Simulation summary

| Formula | Space group | Method | Isotropic shear modulus μ (Hill approximation) [GPa] | Hill-averaged Young's modulus [GPa] | Elastic stiffness constant C11 [GPa] | Elastic stiffness constant C12 [GPa] | Elastic stiffness constant C13 [GPa] | Elastic stiffness constant C33 [GPa] |
|---|---|---|---|---|---|---|---|---|
| BaCu2Si | P6_3/mmc, no. 194 | PET-OMAD-S (machine-learned potential) | 24.55 | 64.13 | 134.8 | 40.01 | 21.64 | 80.98 |